First-principles data

* tetragonal PtIr$_{4}$(110) surface (I4/m, #87), 4.3 Å slab: DFT (PBEsol) N(E) within ~0.2 eV of E$_{F}$ 1.725 states/eV per atom
* orthorhombic PtTi$_{2}$Ba$_{4}$O$_{10}$ (Cmce, #64), neutral O monovacancy (V$_{O}$) (next to 2 Ti), 34-atom simulation cell: DFT (PBEsol) average nearest-neighbor outward relaxation at the defect site 0.036 Å, largest host-atom relaxation distance 0.341 Å
* Al2InGa3Sb6 (Cm), (010) surface, 19.7 Å film: HSE03 VBM depth below vacuum 4.86 eV
* orthorhombic PdPtSi$_{2}$(100) surface (Pmn2$_{1}$, #31), 3.5 Å slab: DFT (PBEsol) E$_{surf}$ 1.43 J m⁻²
* orthorhombic Mo$_{3}$WTe$_{8}$ (Pmm2, #25), neutral Mo monovacancy (V$_{Mo}$) (site 2 of 3), 24-atom simulation cell: DFT (r2SCAN) (remark: doubtful: the moment doesn't fit the electron count, so bands are partly filled on this k-mesh) net spin magnetic moment per cell 0.744 μB, largest local spin magnetic moment μ$_{spin}$ 0.240 μB
* tetragonal iridium oxide (IrO$_{2}$) (P4$_{2}$/mnm, #136), neutral H interstitial (H$_{i}$), O-rich environment, 24 atoms per supercell: DFT (PBEsol) energy of formation 0.11 eV
* trigonal CrPdSb$_{2}$(10-10) surface (P-3m1, #164), 3.5 Å slab: DFT (PBEsol) E$_{surf}$ 0.86 J m⁻²
* trigonal Al$_{2}$CaSi$_{2}$(11-20) surface (P-3m1, #164), 8.3 Å slab: DFT (r2SCAN) conduction band minimum below the vacuum level 3.45 eV
* Nb4TiN5 (I4/mmm), (110) surface, 6.6 Å film: DFT (PBE) N(E) within ~0.2 eV of E$_{F}$ 0.611 states/eV per atom
* orthorhombic GaLaBaO$_{4}$ (P2$_{1}$2$_{1}$2$_{1}$, #19): PBE+D3(BJ) (remark: doubtful: it includes the strain energy of another functional's geometry) formation energy from the elements -2.75 eV atom⁻¹
* C14 Laves phase Li$_{2}$Ca(10-10) surface (P6$_{3}$/mmc, #194), 5.3 Å slab: DFT (PBEsol) average nearest-neighbor distance ⟨d$_{NN}$⟩ 3.128 Å, film thickness (nucleus to nucleus) 3.585 Å, minimum interatomic distance 2.959 Å
* diniobium carbide (Nb$_{2}$C), slab model of the (100) surface, approximately 11 Å thick: DFT-LDA N(E) within ~0.2 eV of E$_{F}$ 0.742 states/eV per atom
* aluminum (Al), slab model of the (10-10) surface, roughly 7 Å in thickness, outermost Al sites occupied by Ni: RPBE E$_{vac}$ − E$_{F}$ 4.10 eV
* cubic Zr$_{2}$SrBaO$_{6}$ (Fm-3m, #225): AM05 (remark: doubtful: it includes the strain energy of another functional's geometry) mixing energy relative to BaZrO$_{3}$ and SrZrO$_{3}$ in the Pm-3m structure 2.356 meV per atom
* InGaAl2O6 (R3), neutral In-on-Al antisite (site 2 of 2), 40-atom cell: HSE06@PBE computed largest eigenvalue gap in the neighborhood of the Fermi level 4.551 eV, computed E$_{LUMO}$ − E$_{HOMO}$ 4.551 eV
* InBP2 (R3m): DFT (PBEsol) length of lattice vector a 3.625 Å, c 18.80 Å, mass density 4.368 g/cm^3, average nearest-neighbor distance ⟨d$_{NN}$⟩ 2.117 Å, minimum interatomic distance 1.933 Å
* monoclinic ZrSnF$_{6}$ (P2/c, #13), two-dimensional (2D) nanosheet, 2 monolayers: DFT-LDA VBM depth below vacuum 6.58 eV
* trigonal hafnium ditelluride (HfTe$_{2}$) (P-3m1, #164): PBE+D3(BJ) volume 28.7 A^3/atom
* LaTaO4 (C2/c), (010) surface, 17.1 Å film: MACE-MPA-0+D3(BJ) (machine-learned potential) E$_{surf}$ 1.35 J m⁻²
* monoclinic HZO (HfZrO$_{4}$) (P2$_{1}$, #4), (100)-oriented surface, 15.1 Å slab: HSE06@PBE computed E$_{g}$ (direct) 5.326 eV
* hexagonal MoTiS$_{4}$ (P-6m2, #187), In incorporated on the Ti sublattice (In$_{Ti}$), 1 of 4 replaced: GFN1-xTB (tight binding) (remark: doubtful: it relaxed to a cell whose proportions differ from the given one's by over 8%) N(E) within ~0.4 eV of E$_{F}$ 0.561 states/eV per atom
* orthorhombic zirconium digermanide (ZrGe$_{2}$) (Cmcm, #63), (001)-oriented surface, 5.7 Å slab: DFT (PBEsol) computed E$_{g}$ 0.00 eV [measured: bulk ZrGe2 (oC12 (ZrSi2), Cmcm): band gap = 0 eV (a metal, no gap)]
* NaBiS2 (R-3m), (11-20) surface, 12.0 Å film: MACE-MPA-0 (machine-learned potential) E$_{surf}$ 0.40 J m⁻²
* A15 V3Ir (Pm-3n), neutral V vacancy, 32-atom cell, V-rich: DFT (r2SCAN) energy of formation 3.39 eV
* rhombohedral BiSbSe$_{2}$Te (R3m, #160): MACE-MPA-0 (machine-learned potential) (remark: doubtful: it includes the strain energy of another functional's geometry) formation energy from the elements -0.25 eV atom⁻¹
* rutile titanium dioxide(110) surface, 9.9 Å slab: RPBE conduction band minimum below the vacuum level 5.73 eV [measured: TiO2 (rutile, P42/mnm): electron affinity = 4 eV (single crystal, vacuum-reduced n-type, derived using Au work function 4.9 eV, Au Schottky barrier height)]
* monoclinic Bi$_{3}$SbSeTe$_{5}$ (Cm, #8), two-dimensional (2D) nanosheet, 1L: MACE-MPA-0+D3(BJ) (machine-learned potential) cleavage energy E$_{cl}$ 0.45 J m⁻²
* monoclinic Pt$_{4}$S$_{3}$Se$_{3}$Te$_{2}$ (Pm, #6): DFT (PBEsol) N(E) within ~0.4 eV of E$_{F}$ 0.243 states/eV per atom
* monoclinic Sn$_{4}$Ni$_{3}$Co$_{3}$S$_{4}$ (Cm, #8): DFT (PBEsol) N(E) within ~0.4 eV of E$_{F}$ 0.631 states/eV per atom
* rhombohedral NbTaNa$_{2}$O$_{6}$ (R3, #146): RPBE (remark: doubtful) hole effective mass m$_{h}$* harmonically averaged over directions 3.445 m_0
* tetragonal Al$_{5}$CoMoTi (P4/mmm, #123), neutral Al monovacancy (V$_{Al}$) (next to 8 Al and 4 Mo), 32-atom simulation cell: DFT (PBE) N(E) within ~0.4 eV of E$_{F}$ 0.830 states/eV per atom
* rhombohedral Zr$_{5}$C$_{2}$N$_{3}$ (R-3m, #166), Cl incorporated on the C sublattice (Cl$_{C}$), 1 of 8 replaced: DFT-LDA N(E) within ~0.4 eV of E$_{F}$ 0.290 states/eV per atom